Computed values

formula	symmetry	system	theory	result	measured
MnZnO2	I-42d	-	r2SCAN+U	cell volume per atom 12.5 Å³/atom	-
Ag4Sr3Ba3Te14	P-3	(10-12) surface	r2SCAN+rVV10	surface energy per unit area 0.51 J/m²	-
PbSe4	P21	-	HSE	calculated smallest direct band-gap energy Eg,dir 1.59 eV; calculated band gap with SOC 1.43 eV	-
SnBaTl2Te4	P-421c	-	r2SCAN+rVV10	cell volume per atom 35.3 Å³/atom	-
Ag2MgGeTe4	I-4	temperature: 300	derived from AMSET without the carriers' screening of phonons (r2SCAN's bands fitted to HSE06's, with spin-orbit coupling), and from the phonons' Boltzmann equation (r2SCAN)	maximum p-type thermoelectric figure of merit at 900 K (κL scaled from 300 K) 2.42	-
GaIn3S4	P21/m	-	r2SCAN+rVV10	formation energy per atom -0.70 eV per atom	-
WC-type molybdenum monocarbide	-	(11-20) surface	r²SCAN	work function 4.22 eV	MoC (phase not stated): work function = 3.8 eV
AgMnVO4	Pnma	-	r2SCAN+U	cell volume per atom 12.5 Å³/atom	-
MnLi2F4	Pmmn	-	r2SCAN+U	net magnetization 0.00 Bohr magnetons per atom	-
AuScO2	R-3m	wavelength: 193	HSE	n(193 nm, HSE06) 1.76; optical birefringence at a wavelength of 193 nm based on the HSE06 electronic structure 0.760	-
BaLi2GeS4	I-42m	(101) surface	r²SCAN	surface energy per unit area 0.58 J/m²	-
Ga3Be2BO8	R3	-	r²SCAN	shear modulus G 70 GPa; Young's modulus 184 GPa	-